DFT results

According to r2SCAN, Bi3NbO7 [P-1] has a band gap pressure coefficient of -14.1 meV/GPa, a calculated volume deformation potential of the band gap aV of 1.11 eV and an incompressibility K of 78.8 GPa.